DFT results

Calculations on hexagonal BaZnGa [P6$_{3}$/mmc] with HSE06 yield a density of states within about 0.4 eV of the Fermi level of 0.679 states/eV per atom.

With r2SCAN, we obtain for a neutral Pt-on-Au antisite defect in tetragonal Sc$_{3}$Pt$_{2}$Au [P4/mmm] (24 atoms per supercell) a density of states within about 0.4 eV of the Fermi level of 0.582 states/eV per atom.